At the r²SCAN with semicore states level, an O atom (bonded to 2 In and 2 Ga at 1.88 to 2.24 Å) in amorphous InGaZnO4 of low density (5.53 g/cm³) (defect-free, quenched sample 8) (remark: such values missed their lab check; a learned potential made the glass) shows a C_Q(¹⁷O) of 2.54 MHz.